Computed values

1. β-Si$_3$N$_4$(0001) with NH$_2$ and NH coverages of 6.0 and 6.0 nm⁻², etch step (*N)2(*NH)Si(OCH3) + HF(g) → (*N)2SiF(OCH3)···*NH2 (HF adding across the Si-N back bond (to *NH)), A$_{cell}$ = 1.50 nm²: RPBE//r2SCAN+rVV10 (remark: not checked against measurements) energy change on adsorption of the intact reactant (negative if bound) -0.44 eV, ΔE (separated reactants → product) 0.84 eV, product energy relative to the separated reactants at the best site found 0.78 eV
2. cubic BN in F$\bar{4}$3m, $\mathrm{Na_{B}}$ center: HSE06 hybrid DFT (remark: this charge state isn't settled) nearest-neighbour Na–N distance, charge state -2 1.88 Å, off-centre displacement of the Na atom at charge -2 0.00 Å
3. alpha-quartz O$_2$Si in P3$_2$21, ($\mathrm{V_{O}}$ + $\mathrm{Ge_{Si}}$) complex, defect charge of +2: r2SCAN meta-GGA O Bader charge (one atom, 5.1 Å from the defect center) -1.62 e, mean Bader charge per atom for 3 Si atoms lying 5.2 Å from the defect center 3.24 e
4. Cr(CO)$_6$ adsorbed on the fluorinated m-HfO$_2$($\bar{1}$11) surface with a surface F density of 18.3 nm⁻², adsorbed without dissociation, 0.76/nm²: r2SCAN+rVV10 (remark: the surface is metastable, as it has a lower form; a bond of the surface opens) total Bader charge summed over the adsorbate atoms, net of nuclear charge 0.05 e, vacuum level shift ΔE$_{vac}$ due to adsorption -0.49 eV
5. wurtzite AlN in P6$_3$mc, $\mathrm{W_{Al}}$ center, charge +3, defect conc. 1E20 cm-3, w/o free-carrier scattering: r2SCAN + T-matrix and Boltzmann transport (remark: this method missed its lab check on dopants that give free carriers; the defect's scattering is probably a little low) mode-averaged phonon-defect scattering rate at 2 THz with only the interatomic force constants (IFCs) perturbed 0.41 ns⁻¹, mode-averaged phonon-defect scattering rate at 3 THz with only the interatomic force constants (IFCs) perturbed 2.1 ns⁻¹, mode-averaged phonon-defect scattering rate at 4 THz with only the interatomic force constants (IFCs) perturbed 6.6 ns⁻¹, mode-averaged phonon-defect scattering rate at 6 THz with only the interatomic force constants (IFCs) perturbed 33 ns⁻¹, mode-averaged phonon-defect scattering rate at 8 THz with only the interatomic force constants (IFCs) perturbed 110 ns⁻¹, mode-averaged phonon-defect scattering rate at 12 THz with only the interatomic force constants (IFCs) perturbed 150 ns⁻¹
6. an adlayer of CO on Ru(0001), 1.02 nm² cell: rev-vdW-DF2 WF at 12.8 per nm² 7.05 eV, mean net charge per adsorbate from Bader analysis, coverage 12.8 per nm² -0.24 e, WF at 15.7 per nm² 7.84 eV, mean net charge per adsorbate from Bader analysis, coverage 15.7 per nm² -0.26 e
7. aqueous cleavage of the Si-O bond of Si(OH)2-O in the ring Si(OH)2O(SiH2O)2 (a cluster model of strained SiO2) by water, associative mechanism, in pure water, 3 extra water molecules treated explicitly: PBE0-D3(BJ)/SMD//B3LYP-D4 (remark: this method missed its lab check; the change with temperature is unreliable) common logarithm of the transition-state theory (TST) rate per bond per second in pure water at 80 °C 0.0, common logarithm of the transition-state theory (TST) rate per bond per second in pure water at 160 °C 0.7
8. the gas-phase reaction Co(iPr-amd)2 + HF → CoF(iPr-amd) + HiPr-amd, iPr-amd: N,N'-diisopropylacetamidinato: transition-state theory on r2SCAN-D4//PBE0-D3(BJ) (remark: not checked against measurements; the saddle lies below the separated products; the reactants first form a complex; the barrier from the reactants' complex may be much higher; at the collision or kT/h limit) log10 of the effective first-order rate constant in s⁻¹ for 100 Pa of coreactant at 200 °C 6.9
9. N_O in a-InGaZnO$_4$ (cooling rate 3 K/ps), n-type limit (E$_F$ at the CBM), chemical potentials set by ½N$_2$ and ½O$_2$, original first shell of the O site: Ga at 1.85 Å, Zn at 2.03, 2.07 and 2.09 Å: r2SCAN meta-GGA (remark: a learned potential made the glass; not checked against measurements, and a related check on crystals missed; a single hole may be bound too weakly; one site in one model; includes a lasting rearrangement of the glass) defect formation energy, q = 0 4.61 eV
10. gaseous HfH(NMe2), name: (dimethylamido)hydridohafnium: ωB97M-V without VV10//ωB97X-D3(BJ) (remark: the spin-orbit correction may lower a closed shell slightly too much) permanent dipole moment 2.42 D
11. Ir in Fm-3m, free-standing 1.78 nm thick (111) film, 8 atomic layers, with 7.8 O atoms/nm² adsorbed in an ordered layer on the top face, 300 K, current along [1-21]: RPBE on rescaled r2SCAN geometries (remark: not checked against measurements) Sharvin conductance per unit width with E$_F$ shifted by -0.2 eV 33.6 G₀/nm, Sharvin conductance per unit width with E$_F$ shifted by -0.1 eV 33.1 G₀/nm, Sharvin conductance per unit width with E$_F$ shifted by +0.1 eV 32.8 G₀/nm, Sharvin conductance per unit width with E$_F$ shifted by +0.2 eV 32.9 G₀/nm
12. amorphous HfO2 between TaN(001) electrodes, Ta atom (bonded to 4 N at 2.14 to 2.27 Å; 0.3 Å outside the electrode's outer plane) in a stack: r2SCAN meta-GGA (remark: one small model of the interface) Bader charge on Ta in the ground state 1.16 e
13. W in place of one Rh atom in the top plane of the Rh(111) surface: rev-vdW-DF2 W height above the topmost atoms of the clean surface -0.07 Å, shift of W from its lattice site 0.07 Å, W–Rh NN distance 2.57 Å, atoms-in-molecules (AIM) charge of tungsten 0.97 e, maximum displacement of the host atoms 0.05 Å
14. clean W(110) surface, reaction MeSO3H → O3SMe* + H* (by O-H scission; MeSO3H = methanesulfonic acid), in-plane cell area 1.13 nm²: optB88-vdW//r2SCAN+rVV10 (remark: not checked against measurements) E(adsorbed products) − E(separated reactants), with the surface annealed -2.82 eV
15. gaseous InH(NMe3), name: hydrido(trimethylamine)indium: ωB97M-V//ωB97X-D3(BJ) energy change of the cation on relaxation from the neutral geometry -0.27 eV
16. Hf in place of one Ta atom 4.0 Å below the Al-terminated Al3Ta(110) surface: rev-vdW-DF2 (remark: this method missed its lab check on pure metals) Hf-for-Ta substitution energy vs. solid hafnium and tantalum -0.19 eV
17. HfZrO4 in Pc, Rh on Hf's site, an ordered alloy, in its lowest form at each charge: HSE06 hybrid DFT (remark: the supercell may bias an open shell's anisotropy; not checked against measurements) ∂E^f/∂ε$_{biax}$, (001) plane, tensile ε > 0, q = +1, E$_F$ = VBM -19 meV/%, linear coefficient of E$_f$(ε) for uniaxial stress in the [100] direction, ε > 0 in tension, charge state +1, ε$_F$ at the VBM -82 meV/%
18. a-Ga-Zn-O (cation ratio Ga:Zn = 1:1), Zn atom (neighbours O at 1.93, 2.00 and 2.03 Å; H at 1.60 Å; nearest metal Ga at 2.90 Å; 1.6 Å from the defect) at interstitial H (charge -1; as H on metal; nearest metals Zn at 1.6 Å, Zn at 1.9 Å, Ga at 2.2 Å, Ga at 3.0 Å and Ga at 3.1 Å): HSE06 on r2SCAN geometries (remark: such values missed their lab check; a learned potential made the glass; usually not the lowest form at this charge) C_Q (e²qQ/h) of ⁶⁷Zn -19.8 MHz, quadrupolar asymmetry parameter η$_Q$ 0.82
19. tetragonal Si$_2$W in I4/mmm, Ni dissolved, Δμ$_i$ ≤ 0 and vacancy E$_f$ ≥ 0 as the only bounds on the rich limits, no limits from other compounds: RPBE on r2SCAN geometries (remark: the same calculation in r2SCAN missed its lab check; may not be converged with the cell's size; this route is in doubt) activation energy for W-vacancy-mediated diffusion at equilibrium under W-rich conditions, referenced to the most stable site 9.98 eV, W-rich equilibrium activation enthalpy of diffusion via V_Si, with its most stable site as the zero of energy 2.20 eV, Si-rich equilibrium activation enthalpy of diffusion via V_W, with its most stable site as the zero of energy 7.97 eV, activation energy for Si-vacancy-mediated diffusion at equilibrium under Si-rich conditions, referenced to the most stable site 2.92 eV
20. a-InGaZnO (In:Ga:Zn = 1:3:6), H atom (neighbours Ga at 1.69 Å (which has 3 O), Zn at 1.73 Å (2 O); nearest O at 2.72 and 2.74 Å) at an O vacancy holding one H (charge 0; as H on metal; the missing O was bonded to 1 Ga and 3 Zn; nearest metals Zn at 1.8 Å, Ga at 1.9 Å, Zn at 2.2 Å, Zn at 2.7 Å and Zn at 3.5 Å): LAK on r2SCAN geometries (remark: a learned potential made the glass; it may ionize in a larger cell; this form is never the stable one in HSE06) s-channel spin population in the atom's projector augmented-wave sphere 0.014 electrons
21. the reaction SiH3Cl* → SiH2Cl* + H* on Si-terminated CoSi2(111) precovered with 5.4 SiCl per nm², 1.12 nm² cell: optB88-vdW//rev-vdW-DF2 (remark: the same calculation in rev-vdW-DF2 missed its lab check on clean surfaces' barriers; any barrier to entering the layer is left out; DFT didn't follow the whole path) transition-state energy relative to the gas-phase reactant 0.25 eV
22. monoclinic (P21/c) HfO2 with Si on 3.12% of the cation sites, stress-free, one quasi-random Hf31SiO64 cell: r2SCAN+rVV10 effective CN of Si 4.9, average bond distance of Si to its bonded neighbors 1.792 Å, effective CN of Hf 6.6, average bond distance of Hf to its bonded neighbors 2.120 Å, effective CN of O 3.3, average bond distance of O to its bonded neighbors 2.104 Å
23. Mo3Te4 in R-3, r2SCAN structure: r2SCAN with spin–orbit coupling + Boltzmann transport with a constant mean free path (remark: the same calculation in r2SCAN missed its lab check; its Fermi surface is small, so slight doping could change this greatly; the mean Hall coefficient's sign depends on the scattering that is assumed) normal Hall coefficient at 295 K (low field along a, negative for n-type conduction) -72.0 ×10⁻¹⁰ m³/C, low-field ordinary Hall coefficient R$_H$ at 295 K for B ∥ c 88.7 ×10⁻¹⁰ m³/C, ordinary ⟨R$_H$⟩ (295 K, B → 0, orientation average) -18.4 ×10⁻¹⁰ m³/C
24. ligand exchange [PtCl2(OH)2(H2O)2] + Cl⁻ + H⁺ ⇌ [PtCl3(OH)(H2O)2] + H2O in water: PBE0-D3(BJ)/SMD//B3LYP-D4 with no outer waters and a literature proton hydration energy (remark: not checked against measurements, and ωB97M-V/SMD's mean absolute error on binding constants is 8.1 log units) logarithmic equilibrium constant log K at 25 °C 12.9
25. MgO in Fm-3m, P on O's site: HSE06 hybrid DFT (remark: a further charge may be stable; not checked against measurements) q$_{max}$ (stable charge states) 5 e, lowest stable defect charge state -1 e
26. a shorted capacitor of tetragonal (P4mm) PbTiO3 (001) between Cu(001) electrodes, 17 cation planes thick, ending in PbO, fcc Cu strained to fit the film, abrupt single-domain model: RPBE on r2SCAN+rVV10 geometries (remark: the same calculation in r2SCAN+rVV10 missed its lab check; the electrode is strained by up to 8.7%; a band edge is near the Fermi level in r2SCAN+rVV10, so carriers may spill into the film; includes any change in the interface's bonding) electron barrier change ΔΦ$_n$ upon polarization switching (away from the electrode minus toward it) 1.05 eV
27. vacancy-compensated Mg-substituted B1-Al$_{0.67}$Sc$_{0.33}$N (dopant cation fraction 6.25%, 2.08% of N sites empty), cell and ions relaxed to zero stress, single Al$_{29}$Sc$_{16}$Mg$_3$N$_{47}$ SQS cell: r2SCAN meta-GGA (remark: the same calculation in r2SCAN+rVV10 missed its lab check) E − E$_{wz}$ 100.0 meV per formula unit
28. orthorhombic S$_2$Ta$_3$ in Aem2, DFT-r2SCAN optimised structure, c$_0$ < a$_0$ < b$_0$: LAK (remark: its Fermi surface is small, so slight doping could change this greatly) Sharvin conductance per unit area through the (001) plane 0.0255 ×10¹⁵ S/m², Sharvin conductance per unit area through the (100) plane 0.0244 ×10¹⁵ S/m², Sharvin conductance per unit area through the (010) plane 0.00883 ×10¹⁵ S/m², Sharvin conductance per unit area through the (110) plane 0.0226 ×10¹⁵ S/m², Sharvin conductance per unit area through the (101) plane 0.0263 ×10¹⁵ S/m², Sharvin conductance per unit area through the (011) plane 0.0246 ×10¹⁵ S/m²
29. orthorhombic Au$_3$Zr in Pmmn, cell chosen so that a < b: DFT (PBEsol) (remark: not checked against measurements) Sharvin conductance per unit area through the (001) plane 0.393 ×10¹⁵ S/m², Sharvin conductance per unit area through the (100) plane 0.476 ×10¹⁵ S/m², Sharvin conductance per unit area through the (010) plane 0.717 ×10¹⁵ S/m², Sharvin conductance per unit area through the (110) plane 0.551 ×10¹⁵ S/m², Sharvin conductance per unit area through the (101) plane 0.468 ×10¹⁵ S/m², Sharvin conductance per unit area through the (011) plane 0.563 ×10¹⁵ S/m²
30. cleavage of iodine from surface-bound SiF$_2$I, with SiF$_2$ and I both staying adsorbed, on tetragonal MoSi$_2$(112) terminated by silicon: rev-vdW-DF2 (remark: this method missed its lab check; further bonds break past the saddle) E$_a$ from the adsorbed reactant 0.60 eV
31. GaHF$_2$⁻(g) → GaF$_2$(g) + H⁻(g): ωB97M-V//ωB97X-D3(BJ) (remark: not checked against measurements) 0 K dissociation energy 3.59 eV
32. one W atom on free-standing monolayer InSe with one Se vacancy in the upper face: HSE06+rVV10 on r2SCAN+rVV10 geometries (remark: not checked against measurements; may not be converged; the highest hop lies on one face, not in the crossing; assumes that the spin changes freely; leaving the opening costs more) E$_b$ for penetration through the sheet, from the most stable site 4.18 eV